First-principles data

Compound, Method, Valence offset (film less substrate) [eV], Conduction offset (film less substrate) [eV]
cubic La2Hf2O7(110) with a cubic Cu2O(110) overlayer, r²SCAN+rVV10 with HSE06 band edges, 2.84, -1.11
cubic ZnS(110) with an orthorhombic Na2PtO2(001) overlayer, r²SCAN+rVV10 with HSE06 band edges, 2.59, 2.37
"rhombohedral GaF3(10-11) with a cubic RbCl(100) overlayer, lattice match 2", r²SCAN+rVV10 with HSE06 band edges, 4.21, 2.74
SnSe(010) [Cmcm] with a hexagonal Na3P(0001) overlayer, r²SCAN+rVV10 with HSE06 band edges, -0.588, 0.0804